With HSE06 hybrid DFT, we obtain for a (100) slab of Al5P2Sb3 in I-4m2 (4.2-Å-thick slab) an ionization potential of 5.41 eV.
Calculations on an aluminum-on-arsenic substitution in Ag3AsO4 in P-43n (1 in every 4 substituted) with HSE06 hybrid DFT yield a density of states within about 0.4 eV of the Fermi level of 0.315 states/eV per atom.
With EAM (force field), we obtain for a (110) slab of PtPdCu2 in Fm-3m (4.2-Å-thick slab) a surface energy of 1.83 J/m².
Calculations on a (110) slab of Ta3Mo2Fe in P4/mmm (8.9-Å-thick slab) with HSE06 hybrid DFT yield a density of states within about 0.2 eV of the Fermi level of 0.556 states/eV per atom, a spin polarisation near the Fermi level of 2.62 % and a largest spin moment on one atom of 2.546 μB.
Calculations on a 2D form of AlGeTe3 in Cmc2_1 (1 monolayer) with HSE06 hybrid DFT (remark: doubtful: it includes the strain energy of another functional's geometry) yield a formation energy of -0.23 eV per atom.
With DFT (PBEsol), we obtain for La7LuSi8O28 in P1 a volume of 13.4 Å³ per atom.
Calculations on a neutral arsenic self-interstitial in Y2ScAs2 in P4/mbm (vs. pure elements, 30 atoms/cell) with r2SCAN meta-GGA yield a formation energy of -1.47 eV.
With r2SCAN meta-GGA, we obtain for a neutral vacancy on the platinum sublattice (4-fold site) in La2Pt3AgGe4 in P-4m2 (periodic cell with 30 atoms) a mean outward shift of the defect site's first shell of neighbours of 0.137 Å and a largest shift of a host atom of 0.154 Å.